Computed values

crystal  symmetry  case  method  result  expt.
CdTi2SnO6 (cadmium titanium tin oxide)  R3  Sb on the Sn site, 1 in 4  GGA-PBEsol  unit cell dimension a 5.230 Å; cell parameter along the c axis 15.78 Å; ⟨d_NN⟩ (dopant site, 6-fold coordination) 2.377 Å; relative change in volume per atom 0.969 %  -
BaLi2GeS4  I-42m  -  r²SCAN  unit cell dimension a 6.666 Å; cell parameter along the c axis 8.142 Å  a = 6.638, c = 8.033 Å (tetragonal)
ordered KTa0.5Nb0.5O3  Fm-3m  Cd on the K site, 1 in 6  GGA-PBE  unit cell dimension a 8.051 Å; ⟨d_NN⟩ (dopant site, 12-fold coordination) 2.821 Å; relative change in volume per atom -0.119 %  -
TiIrO4 (titanium iridium oxide)  Cmmm  -  GGA-PBEsol  unit cell dimension a 6.410 Å; length of lattice vector b 6.449 Å; cell parameter along the c axis 3.059 Å; crystal density 7.985 g/cm^3; avg. NN distance r_NN 1.969 Å; smallest interatomic separation 1.967 Å  -
WVS4 (tungsten vanadium sulfide)  P-6m2  Ga on the vanadium site, 1 in 4  PBE+D3(BJ)  unit cell dimension a 3.175 Å; cell parameter along the c axis 11.89 Å; ⟨d_NN⟩ (dopant site, 6-fold coordination) 2.438 Å; relative change in volume per atom 2.283 %  -
ordered Zr0.6Ti0.4C  C2/m  -  GGA-PBE  unit cell dimension a 10.22 Å; length of lattice vector b 4.588 Å; cell parameter along the c axis 7.219 Å  -
LaIr3Ge2 (lanthanum iridium germanide)  P6/mmm  -  GGA-PBEsol  unit cell dimension a 5.622 Å; cell parameter along the c axis 3.814 Å  -
Nb-Mo-Ru compound NbMoRu6  P4/mmm  under +2% of biaxial strain in the (001) plane  GGA-PBE  unit cell dimension a 3.944 Å; cell parameter along the c axis 7.576 Å  -